Computed values

rev-vdW-DF2 gives AuNbS3 [No. 11] a reflectance at 589 nm of 33.99 %, a 589 nm refractive index of 3.275, an Im(ñ) at 589 nm of 1.253, a 193 nm refractive index of 1.442 and an Im(ñ) at 193 nm of 1.935.

AM05 predicts that CaAl2Te4 [I422] (+3% biaxial strain in the (110) plane) has a calculated electronic band gap of 1.38 eV.

PET-MAD-S 1.6+D3(BJ) (machine-learned potential) predicts that Ag2MgSiSeTe3 [Cm] has a lowest q = 0 optical phonon frequency ν_opt (minus sign if imaginary) of 36.14 1/cm.

r2SCAN gives Mg2Cd2HgTe5 [No. 8] a minimum distance from Cd to its nearest neighbors of 2.837 angstrom and a longest Cd bond length in the first coordination shell of 2.846 angstrom.